Formula & Space group & System & Theory & E_form [eV atom⁻¹] & measured \\
\hline
monoclinic LuYC2Br2 & Cm & - & r2SCAN+rVV10 & -1.27 & - \\
tetragonal HgIBr & P42mc & - & r2SCAN+D4 & -0.43 & - \\
YRu2RhB & P4/mmm & - & GGA-PBEsol & -0.42 & - \\
monoclinic ZnMoO4 & P2/c & - & r2SCAN+D4 & -2.02 & ZnMoO4 (P-1): formation enthalpy = -1139.7 kJ/mol \\
Ag2HgI4 & P-42m & - & r²SCAN & -0.34 & - \\
orthorhombic NdRe4Si2 & Cmmm & - & GGA-PBEsol & -0.44 & - \\
ZrTiCl4 & P-6m2 & - & r2SCAN+D4 & -1.93 & - \\
tetragonal ThNI & P4/nmm & - & r2SCAN+rVV10 & -2.06 & - \\
tetragonal CdTh2N2 & I4/mmm & - & r²SCAN & -1.41 & - \\
tetragonal Ba2NbO3F2 & I4mm & - & r2SCAN+rVV10 & -3.38 & - \\
tetragonal Be2B3P7O24 & P-4 & - & r2SCAN+rVV10 & -2.49 & - \\
hexagonal LiCu5Al3 & P-62m & - & r²SCAN & -0.16 & - \\
TaRhP2 & P63/mmc & - & r²SCAN & -0.80 & - \\
monoclinic RbTi2F9 & C2/c & - & r²SCAN & -3.63 & - \\
monoclinic Dy2Ge2O7 & P21/c & spin-restricted & r²SCAN & -2.81 & - \\
orthorhombic KAgCrO4 & Cmcm & - & r2SCAN+rVV10 & -1.67 & - \\